DFT results

[DFT-LDA] a bilayer of α-In2Se3 (fourfold side down) on α-In2Se3 (fourfold side up) in AcBbA AbBcA stacking, under a vertical pressure of 2 GPa, sites lettered from the bottom, anions in capitals (remark: not checked against measurements; a layer's own planes slip at some shifts, so it may keep its form only by symmetry): energy (enthalpy) relative to AcBbA BcCaB stacking = 223.67 meV per unit cell, interlayer spacing between the facing atomic planes = 3.426 Å